Calculated properties

YTi3Pd12 [P4/mmm], neutral Pd-on-Ti antisite (site 1 of 2), 32-atom cell; mBEEF; density of states N(E) averaged over approximately E$_F$ ± 0.4 eV 0.589 states/eV per atom
CdMg$_2$O$_3$ [#9]; DFT (PBEsol); E$_{form}$ -2.09 eV atom⁻¹
(010) β-B$_2$O$_3$ surface, film thickness 6.9 Å; HSE06 hybrid DFT; EA 0.76 eV
(11-20) Hg$_2$STe$_2$Zn surface [#156], film thickness 6.5 Å; HSEsol; theoretical minimum direct band gap 1.699 eV
La2FeAlO6 [I4/m], (100) surface, 8.1 Å film; MACE-MPA-0+D3(BJ) (machine-learned potential) (remark: not the ground state); surface energy γ 1.30 J m-2
NTi$_4$ [#221]; rev-vdW-DF2; density of states N(E) averaged over approximately E$_F$ ± 0.4 eV 0.999 states/eV per atom
Al$_5$Fe$_2$Ti [#139]; HSE06 hybrid DFT; density of states N(E) averaged over approximately E$_F$ ± 0.2 eV 0.294 states/eV per atom; spin polarization near E$_F$ -9.87 %; largest on-site spin moment 2.850 μ_B
Al$_5$Co$_6$Ti [#65], V$_{Al}^{0}$ defect (site 3 of 3), 36-site supercell, all Δμ = 0 relative to the elemental phases; HSE06 hybrid DFT (remark: doubtful: it includes the strain energy of another functional's geometry); E$_f$ 2.58 eV